Computed values

| compound | space group | case | functional | surface energy [J m-2] |
|---|---|---|---|---|
| CoCu (1 0 0) | C2/m, #12 | 8.2 Å thin film | DFT (PBE) | 1.7 |